DFT results

Within DFT (PBEsol), Cs2Mg2Zn6As5P (space group Fmm2) is found to have a mean atomic volume of 23.0 Å3/atom.

Within r2SCAN meta-GGA, Cd4S2SeTe (space group Amm2, No. 38) is found to have an orientationally averaged effective hole mass (harmonic average) of 0.286 m0, a polycrystalline shear modulus in the Voigt-Reuss-Hill approximation of 15.51 GPa, a Young's modulus E in the Hill approximation of 42.37 GPa, a ΔE_mix vs. Amm2 Cd4SeTe3 and Amm2 Cd4SeS3 of 21.67 meV per atom, a VRH Poisson's ratio of 0.366 and a longitudinal sound velocity vl (polycrystalline) of 3.742 km/s.

Within SOGGA, Au2BiCu4Sn5 (space group P3m1, No. 156) is found to have an electronic DOS in a window of about ±0.4 eV centered on the Fermi energy of 0.368 states/eV per atom.

Ru substituting for Ga in chalcopyrite AgGaS2 (space group I-42d) (1 in 10) was studied in DFT (PBEsol), where its energy of substitution equals 2.86 eV.

Al substituting for Ga in Tb3Mn3Ga2Si (space group P31m) (1 in 6) was studied in PBEsol+DMFT, where its largest screened d-shell local moment in the paramagnetic phase equals 2.881 μB and its largest instantaneous d-electron local moment equals 3.221 μB.

The (110) surface plane of AgMgSn (space group F-43m, No. 216) (d_slab = 18.2 Å) was studied in r2SCAN meta-GGA, where its nearest-neighbor distance averaged over all atoms equals 2.782 Å, its z_max − z_min of the slab's atomic positions equals 16.20 Å and its shortest nearest-neighbor distance equals 2.743 Å.

Within PET-OMAD-S (machine-learned potential), a neutral Ba interstitial in Ba2Sr3Ca4 (space group C2/m) (36-atom cell, from the pure elements) is found to have an E_form of 1.49 eV.

The (311) surface plane of L12 Cu3Pd (space group Pm-3m, No. 221) (d_slab = 5.5 Å) was studied in MACE-MPA-0 (machine-learned potential), where its γ_surf equals 1.54 J m-2.

Within DFT-LDA, a sheet of HfZr2NbS8 (space group C2/m) (1 layer) is found to have an electronic DOS in a window of about ±0.2 eV centered on the Fermi energy of 0.311 states/eV per atom.

Within DFT (PBEsol), the point defect Ir_{Al} in double perovskite AlNbO6Sr2 (1 out of 4) is found to have an energy of substitution of 6.50 eV.

Within r2SCAN meta-GGA, the point defect P_{Be}^{×} in BeP2Sr2 (space group Cmc2_1, No. 36) (simulation box of 30 atoms) is found to have an average outward movement of the atoms coordinating the defect site of 0.215 Å and a displacement d_max of the most displaced host atom of 0.401 Å.

The point defect Co_{Ru}^{×} (site 2 of 2) in Al6CoRh2Ru3 (space group Immm, No. 71) (simulation box of 24 atoms) was studied in HISS, where its electronic DOS in a window of about ±0.4 eV centered on the Fermi energy equals 0.183 states/eV per atom.

Se substituting for S (site 2 of 3) in Cu3SbS4 (space group Pmn21) (1 in 16) was studied in r2SCAN meta-GGA, where its electronic DOS in a window of about ±0.4 eV centered on the Fermi energy equals 0.222 states/eV per atom.

Within PET-MAD-S 1.6 (machine-learned potential), the (100) surface of La2Pt2In (space group P4/mbm) (3.9 Å film) is found to have a γ_surf of 1.15 J m-2.

Within HSE06 hybrid DFT, the (010) surface plane of Cl3HgTl (space group Pnma, No. 62) (d_slab = 8.6 Å) (remark: doubtful: it includes the strain energy of another functional's geometry) is found to have a γ_surf of 0.06 J m-2.

Within DFT-LDA, the point defect C_{i}^{×} in In8IrO8 (space group I4/mmm, No. 139) (simulation box of 34 atoms) is found to have an electronic DOS in a window of about ±0.4 eV centered on the Fermi energy of 0.018 states/eV per atom, a net magnetic moment of the simulation cell (spin only) of 0.000 μB and a maximum local spin moment of 0.000 μB.

The (11-20) surface of Cs2K2HgSb2 (space group R-3m) (9.1 Å film) was studied in HISS, where its calculated electronic band gap equals 1.04 eV.

Mn substituting for Cu (5-fold site) in Sr2MgCu3As4 (space group C222) (1 in 9) was studied in DFT (PBEsol), where its electronic DOS in a window of about ±0.4 eV centered on the Fermi energy equals 0.220 states/eV per atom, its net magnetic moment of the simulation cell (spin only) equals 3.37 μB and its maximum local spin moment equals 2.788 μB.

Cs2CeI3Br3 (space group P1) was studied in PBEsol+U (remark: doubtful: it includes the strain energy of another functional's geometry), where its ΔE_mix vs. P-3m1 Cs2CeBr6 and P-3m1 Cs2CeI6 equals 4.962 meV per atom.

The (100) surface plane of ordered GaP0.2As0.8 (space group I-4m2, No. 119) (d_slab = 7.9 Å) was studied in HSE12s, where its ionization potential (IP) equals 5.52 eV.

A neutral H interstitial in ThNAt (space group P4/nmm) (24-atom cell) was studied in r2SCAN+rVV10, where its calculated largest Eg near the Fermi energy equals 1.262 eV and its calculated gap between the highest occupied and lowest unoccupied levels equals 1.136 eV.

The point defect Pb_{Ge} in Ga3Ge2NiSc3 (space group P31m, No. 157) (1 out of 6) was studied in r2SCAN-L, where its electronic DOS in a window of about ±0.4 eV centered on the Fermi energy equals 0.495 states/eV per atom.

The point defect Fe_{Rh} (next to 12 Rh) in Rh7Ta (space group Fm-3m, No. 225) (1 out of 28) was studied in DFT (PBEsol), where its energy of substitution equals -0.01 eV.

Within HSE06 hybrid DFT, the point defect v_{Mg}^{×} in a sheet of MgO4Sn3 (simulation box of 32 atoms) is found to have a calculated largest Eg near the Fermi energy of 1.733 eV, a calculated gap between the highest occupied and lowest unoccupied levels of 1.441 eV, a net magnetic moment of the simulation cell (spin only) of 2 μB and a maximum local spin moment of 0.115 μB.

The (11-20) surface plane of AlPSZn (space group R3m, No. 160) (d_slab = 5.7 Å) was studied in HSE06 hybrid DFT, where its calculated electronic band gap equals 1.95 eV.

Within r2SCAN meta-GGA, the point defect Ge_{As} in ordered Ba0.5Ca0.5As (space group P-6m2, No. 187) (1 out of 16) (remark: doubtful: the moment doesn't fit the electron count, so bands are partly filled on this k-mesh) is found to have a net magnetic moment of the simulation cell (spin only) of 1.108 μB and a maximum local spin moment of 0.231 μB.

Within DFT (PBEsol), PtRh4Ta5 (space group P4/mmm, No. 123) is found to have a mean atomic volume of 15.5 Å3/atom.

Within HSE06 hybrid DFT, the (100) surface plane of BaGe2MgPt (space group I-4m2, No. 119) (d_slab = 8.8 Å) (remark: doubtful: it includes the strain energy of another functional's geometry) is found to have a γ_surf of 0.80 J m-2.

Within DFT (PBEsol), the point defect Ag_{Pt} in Al3CoNiPt (space group P4/mmm, No. 123) (1 out of 8) is found to have an electronic DOS in a window of about ±0.4 eV centered on the Fermi energy of 0.446 states/eV per atom.

Within HSE06 hybrid DFT, the (010) surface plane of Al2Ba3Ge4 (space group C2/m, No. 12) (d_slab = 8.7 Å) (remark: doubtful) is found to have a calculated lowest direct bandgap of 0.239 eV.

The (100) surface plane of BiGa2Sn2 (space group P4/mbm, No. 127) (d_slab = 12.8 Å) was studied in DFT (PBEsol), where its work function Φ equals 4.02 eV.

A sheet of NiO2 (space group P6_3mc, No. 186) (number of layers: 1) was studied in rVV10 (remark: doubtful: two programs disagree under rVV10), where its orientationally averaged effective hole mass (harmonic average) equals 4.145 m0.